Simulation summary

Compound	Symmetry	System	Functional	Adsorption energy of OH by HSE06+D4 [eV]
NaTa3O8	Ibam	(011) surface	the study of adsorption in HSE06+D4 (starting from r2SCAN's structures)	1.54